Computed values

PET-OMat-S (machine-learned potential) run on Co4Nb3V (I4/mmm) finished: E_form = -0.04 eV atom⁻¹
DFT (LDA) run on HgCdSSe (#160) finished: E_form = -0.42 eV atom⁻¹
DFT (PBEsol) run on Mo4Rh (R-3m) finished: E_form = 0.10 eV atom⁻¹
DFT (PBEsol) run on Ba2Ag2AsSb (P-6m2) finished: E_form = -0.79 eV atom⁻¹